LDA on r2SCAN+rVV10 geometries predicts that the 8-cation-layer free-standing (100) slab of NaCl-type AlN (Fm-3m) (2×2 cell, with 2 HF taken up on each face per 32 Å² cell) (remark: not checked against measurements) has a parent-phase energy above bulk wurtzite (P63mc) of 188.1 meV per cation.